Computed values

r²SCAN run on NiAs-type PtBi finished: Pt 5d PDOS at EF (states/eV/Pt atom) = 0.32, Bi 6s PDOS at EF (states/eV/Bi atom) = 0.050, Bi 6p PDOS at EF (states/eV/Bi atom) = 0.45
r²SCAN run on tetragonal Pd₂HfIn in P4/mmm, no. 123 finished: Pd 4d PDOS at EF (states/eV/Pd atom) = 0.21, Hf 5d PDOS at EF (states/eV/Hf atom) = 0.81, In 5s PDOS at EF (states/eV/In atom) = 0.076, In 5p PDOS at EF (states/eV/In atom) = 0.40